Simulation summary

Q: What does r2SCAN+rVV10 give for the reaction N2(g) → N2* (addition to dangling bonds; one N atom bonds to each site) at two neighbouring atoms of a step's edge (bare C and bare C) on otherwise H-covered 4H-SiC(0001) with bilayer steps (2.62 nm² cell)?
A: The d(N–C) in the product (shorter of the two new bonds) is 1.54 angstrom and the interatomic distance of the longer of the two new N-C bonds after the reaction is 1.54 angstrom.